Computed values

| compound | symmetry | method | result |
|---|---|---|---|
| C14H10N4 | P-1, No. 2 | r2SCAN+rVV10 | theoretical least direct gap 2.60 eV |
| PbSr3F8 | I4/mmm, No. 139 | HSE06 | theoretical least direct gap 7.11 eV; theoretical band gap with spin-orbit coupling 6.18 eV; theoretical least direct gap with spin-orbit coupling 6.36 eV |
| RhSe3O9 | Cc, No. 9 | HSE06 | theoretical least direct gap 1.46 eV |
| Sr3IO6 | R-3, No. 148 | HSE06 | theoretical least direct gap 2.41 eV; theoretical band gap with spin-orbit coupling 1.90 eV; theoretical least direct gap with spin-orbit coupling 2.41 eV |
| SnInYCl6 | P312, No. 149 | HSE06 | theoretical least direct gap 4.06 eV; theoretical band gap with spin-orbit coupling 3.87 eV; theoretical least direct gap with spin-orbit coupling 4.00 eV |
| TcCdO4Cl | C2/m, No. 12 | HSE06 | theoretical least direct gap 3.54 eV; theoretical band gap with spin-orbit coupling 3.52 eV |
| Ra2ZrTiO6 | Fm-3m | r2SCAN | theoretical least direct gap 2.78 eV; theoretical band gap with spin-orbit coupling 2.68 eV |
| RuMgSbO6 | P4_2nm, No. 102 | HSE06 | theoretical least direct gap 1.90 eV |
| NaSr3IrO6 | R-3c | HSE06 | theoretical least direct gap 1.41 eV |
| SnTiF6 | C2/c, No. 15 | HSE06 | theoretical least direct gap 4.14 eV; theoretical band gap with spin-orbit coupling 4.08 eV; theoretical least direct gap with spin-orbit coupling 4.13 eV |
| BiLiCs2 | Cmcm, No. 63 | HSE06 | theoretical least direct gap 1.14 eV; theoretical band gap with spin-orbit coupling 0.75 eV; theoretical least direct gap with spin-orbit coupling 0.86 eV |
| K2H2S | I4/mmm, No. 139 | HSE06 | theoretical least direct gap 4.79 eV; theoretical band gap with spin-orbit coupling 4.55 eV |
| elpasolite CuKCs2F6 | - | HSE06 | theoretical least direct gap 4.32 eV |
| VCs2Br2Cl4 | I4/mmm, No. 139 | HSE06 | theoretical least direct gap 2.08 eV |
| TiAgCsO3 | C2/c, No. 15 | HSE06 | theoretical least direct gap 3.27 eV; theoretical band gap with spin-orbit coupling 3.25 eV |
| Na2MgZnBi2 | Ibam | HSE06 | theoretical least direct gap 0.47 eV; theoretical band gap with spin-orbit coupling 0.00 eV |
| GdAgRb2F6 | Fm-3m, No. 225 | r2SCAN | theoretical least direct gap 3.43 eV |
| PaAuI6 | P-1, No. 2 | r2SCAN+rVV10 | theoretical least direct gap 1.22 eV; theoretical band gap with spin-orbit coupling 0.99 eV |
| UCuTlS3 | Cmcm, No. 63 | HSE06 | theoretical least direct gap 2.24 eV |
| PtNiLiO4 | Imma, No. 74 | r2SCAN+U | theoretical least direct gap 0.65 eV; theoretical band gap with spin-orbit coupling 0.18 eV |
| CsNaPo | P4/nmm | HSE06 | theoretical least direct gap 2.21 eV; theoretical band gap with spin-orbit coupling 1.38 eV; theoretical least direct gap with spin-orbit coupling 1.49 eV |
| lead arsenite (PbAs2O4) | P2_1/c, No. 14 | HSE06 | theoretical least direct gap 3.97 eV; theoretical band gap with spin-orbit coupling 3.79 eV; theoretical least direct gap with spin-orbit coupling 3.79 eV |
| VCr2LiO6 | R3, No. 146 | HSE06 | theoretical least direct gap 2.55 eV |
| LiCm2OsO6 | P2_1/c, No. 14 | r2SCAN | theoretical least direct gap 1.82 eV |